Crystal & Space group & Case & Theory & Result \\
\hline
Ga2In4PAs5 & Pmm2 & silicon-for-arsenic substitution (Si_As) (site 3 of 5), 1 out of 10 & HSE06 & computed widest DOS gap near the Fermi level EF 0.433 eV; computed gap between the highest occupied and lowest unoccupied levels 0.000 eV \\
RbCsBrI & P4/mmm & sulfur-for-bromine substitution (S_Br), 1 out of 8 & PBEsol & computed widest DOS gap near the Fermi level EF 2.956 eV; computed gap between the highest occupied and lowest unoccupied levels 0.296 eV \\
MnSr3N3 & Cmcm & - & PBEsol0 & computed widest DOS gap near the Fermi level EF 2.040 eV; computed gap between the highest occupied and lowest unoccupied levels 2.040 eV; largest atomic spin magnetic moment 1.876 μB \\
CdCs3Cl5 & I4/mcm & - & RS-DDH & computed widest DOS gap near the Fermi level EF 6.739 eV; computed gap between the highest occupied and lowest unoccupied levels 6.739 eV \\